orthorhombic NiAl3 [Pmmm, #47] by HISS => calculated band gap 0.0 eV [measured: NiAl3 (Pnma): band gap = 0 eV (metallic, no gap)]
hexagonal YPtSn [P6_3mc, #186] by HISS+SOC => calculated band gap 0.0 eV
Sb2S2Te [C2/m] by rVV10 => volume 28 Å³/atom
hexagonal ScAuO2 [P6_3/mmc, #194], biaxial ε∥ = +1%, (0001) plane by HSE06 hybrid DFT => calculated band gap 3.0 eV
Sn3Te [P4/mmm] by MS0 => volume 29 Å³/atom
PdAl [P213] by vdW-DF-cx => volume 14 Å³/atom
monoclinic CrCuTe4 [P2/m, #10], biaxial ε∥ = -1.5%, (100) plane by DFT (PBEsol) => volume 24 Å³/atom
monoclinic CsRbLi4Cl6 [C2/m, #12] by HSE06 hybrid DFT => calculated band gap 6.6 eV